First-principles data

We ran rev-vdW-DF2 on COOH on ruthenium(10-15) with a Me-amd precoverage of 2.4 per nm² (1.69 nm² cell, Me-amd: N,N'-dimethylacetamidinate) (remark: this method missed its lab check on clean surfaces; the clean surface's cell may differ in width) and found that its weakening of adsorption relative to the clean surface (positive if weaker) is -0.02 eV.
We ran optB88-vdW//rev-vdW-DF2 on C2H4(ads) on CO-precovered Ir(211) with a CO areal density of 4.4 × 10^14 cm⁻² (1.82 nm² cell) (remark: the same calculation in rev-vdW-DF2 missed its lab check on clean surfaces; the clean surface's cell may differ in width) and found that its weakening of adsorption relative to the clean surface (positive if weaker) is 0.27 eV.
When Mo(N(CH3)2)4* on Mo(110) with a preadsorbed Zn coverage of 14.3 nm⁻² (1.75 nm² cell) is calculated with rev-vdW-DF2 (remark: this method missed its lab check on clean surfaces; an adsorbed state may be short-lived; it binds differently on the clean surface), the weakening of adsorption relative to the clean surface (positive if weaker) is 3.03 eV.